## one Ta atom on substrate-free monolayer 1H-WSe2 with a W-centred vacancy including three of its first-shell Se atoms (cut from the top face), at the first-order saddle point of the penetration path
r²SCAN+rVV10 results
atom height above the monolayer mid-plane: 0.24 angstrom
QB(Ta): 1.25 e
Hirshfeld magnetic moment of Ta: 0.08 μ_B
total magnetic moment: 1 μ_B
nearest-neighbor Ta–Se distance: 2.54 angstrom
nearest-neighbor Ta–W distance: 2.73 angstrom

## one Nb atom on substrate-free monolayer 1H-MoS2 with a Mo-centred vacancy including three of its first-shell S atoms (cut from the top face), in its most strongly bound position
r²SCAN+rVV10 results
atom height above the monolayer mid-plane: -0.16 angstrom
QB(Nb): 1.29 e
Hirshfeld magnetic moment of Nb: 0.01 μ_B
total magnetic moment: 1 μ_B
nearest-neighbor Nb–S distance: 2.36 angstrom
nearest-neighbor Nb–Mo distance: 3.01 angstrom

## one Ru atom on a substrate-free 1T-TiS2 single layer with an isolated S vacancy in the upper atomic plane of S, as-landed position, atom supplied from below
r²SCAN+rVV10 results
remark: this method missed its lab check
atom height above the monolayer mid-plane: -1.66 angstrom

## one Mn atom on a substrate-free 1T-PtSe2 single layer with an isolated Se vacancy in the upper atomic plane of Se, as-landed position, atom supplied from below
r²SCAN+rVV10 results
remark: this method missed its lab check
atom height above the monolayer mid-plane: -1.50 angstrom

## one Sn atom on substrate-free monolayer 1H-MoSe2 with a Mo-centred vacancy including three of its first-shell Se atoms (cut from the top face), as-landed position, atom supplied from below
r²SCAN+rVV10 results
remark: this method missed its lab check
atom height above the monolayer mid-plane: -1.95 angstrom

## single Ni atom on free-standing ML h-BN with an B-rich 5-7 tilt grain boundary (B-B bonds, misorientation 21.8°), at the first-order saddle point of the penetration path
r²SCAN+rVV10 results
atom height above the monolayer mid-plane: -0.50 angstrom
QB(Ni): 0.22 e
Hirshfeld magnetic moment of Ni: 0.00 μ_B
total magnetic moment: 0 μ_B
nearest-neighbor Ni–N distance: 1.77 angstrom
nearest-neighbor Ni–B distance: 1.84 angstrom

## lone palladium adatom on suspended monolayer 1H-MoSe2 with one oxygen dopant replacing an Se atom of the upper face, as-landed position, atom supplied from below
r²SCAN+rVV10 results
remark: this method missed its lab check
atom height above the monolayer mid-plane: -2.94 angstrom

## one vanadium atom on an unsupported 1H-WS2 monolayer with two neighbouring sulfur vacancies on the upper side, landing site when arriving from above
r²SCAN+rVV10 results
remark: this method missed its lab check
atom height above the monolayer mid-plane: 1.90 angstrom

## one titanium atom on an unsupported 1H-MoS2 monolayer with two neighbouring sulfur vacancies on the upper side, at the first-order saddle point of the penetration path
r²SCAN+rVV10 results
atom height above the monolayer mid-plane: 0.33 angstrom
QB(Ti): 1.36 e
Hirshfeld magnetic moment of Ti: 0.08 μ_B
total magnetic moment: 0 μ_B
nearest-neighbor Ti–S distance: 2.33 angstrom
nearest-neighbor Ti–Mo distance: 2.42 angstrom

## one V atom on a substrate-free 1T-SnS2 single layer with an isolated S vacancy in the upper atomic plane of S, in its most strongly bound position
r²SCAN+rVV10 results
atom height above the monolayer mid-plane: -0.06 angstrom
QB(V): 1.37 e
Hirshfeld magnetic moment of V: 2.32 μ_B
total magnetic moment: 3 μ_B
nearest-neighbor V–S distance: 2.42 angstrom
nearest-neighbor V–Sn distance: 3.03 angstrom

## lone silver adatom on suspended monolayer 1H-MoS2 with one oxygen dopant replacing an S atom of the upper face, as-landed position, atom supplied from below
r²SCAN+rVV10 results
remark: this method missed its lab check
atom height above the monolayer mid-plane: -3.58 angstrom

## one Ta atom on substrate-free monolayer 1H-WS2 with a W-centred vacancy including three of its first-shell S atoms (cut from the top face), as-landed position, atom supplied from below
r²SCAN+rVV10 results
remark: this method missed its lab check
atom height above the monolayer mid-plane: -0.17 angstrom

## one Li atom on free-standing monolayer 1H-MoS2 with one S vacancy in the upper face, at 2% biaxial tension, at the transition state for passing through
r²SCAN+rVV10 results
atom height above the monolayer mid-plane: -0.02 angstrom
QB(Li): 0.80 e
Hirshfeld magnetic moment of Li: 0.08 μ_B
total magnetic moment: 3 μ_B
nearest-neighbor Li–Mo distance: 2.21 angstrom
nearest-neighbor Li–S distance: 2.29 angstrom

## single K atom on suspended single-layer GaSe with one V_Se in the top face, landing site when arriving from above
r²SCAN+rVV10 results
remark: this method missed its lab check
atom height above the monolayer mid-plane: 4.26 angstrom

## one Co atom on substrate-free monolayer 1H-WSe2 with a W-centred vacancy including three of its first-shell Se atoms (cut from the top face), at the first-order saddle point of the penetration path
r²SCAN+rVV10 results
atom height above the monolayer mid-plane: -0.12 angstrom
QB(Co): 0.38 e
Hirshfeld magnetic moment of Co: 1.88 μ_B
total magnetic moment: 3 μ_B
nearest-neighbor Co–Se distance: 2.33 angstrom
nearest-neighbor Co–W distance: 2.86 angstrom

## one Mo atom on a substrate-free 1T-PtS2 single layer with an isolated S vacancy in the upper atomic plane of S, at the first-order saddle point of the penetration path
r²SCAN+rVV10 results
atom height above the monolayer mid-plane: 0.21 angstrom
QB(Mo): 1.34 e
Hirshfeld magnetic moment of Mo: 0.18 μ_B
total magnetic moment: 0 μ_B
nearest-neighbor Mo–S distance: 2.25 angstrom
nearest-neighbor Mo–Pt distance: 2.44 angstrom